{"formula": "Ti2VO6", "sg": "C222", "xc": "r²SCAN", "DOS within ~0.4 eV of E_F [states/eV per atom]": 0.206, "spin polarisation near the Fermi level [%]": 95.56, "maximum local spin moment [μ_B]": 0.701}